BeBaF4 (F-43m) | r2SCAN+rVV10 | net moment 0.00 μB per atom
Au3LiS2 (Pccm) | r2SCAN+rVV10 | net moment 0.00 μB per atom
Mo2V3Fe3O18 (P2_1/m) | r2SCAN+U (remark: the magnetic order is undecided) | net moment 0.00 μB per atom
CdBa3ON2 (P4/mmm) | r2SCANh | net moment 0.00 μB per atom